Computed values

Q: What does r2SCAN give for a Ga atom (with a share of the trapped electrons; neighbours O at 1.86, 1.90 and 1.94 Å; nearest metal Ga at 2.46 Å; 5.19 Å from the defect) at an O vacancy holding one H (charge -1; as H on metal; the missing O was bonded to 2 In and 2 Zn; nearest metals In at 2.0 Å, Zn at 2.0 Å, In at 2.5 Å, Zn at 2.8 Å and Ga at 3.6 Å) in amorphous InGaZnO4 (remark: a learned potential made the glass; it may ionize in a larger cell; metals trap two of the electrons, and in HSE06 such forms are almost never as stable as charge +1)?
A: The increase in s-electron count within the atomic sphere relative to the same atom without the defect is 0.08.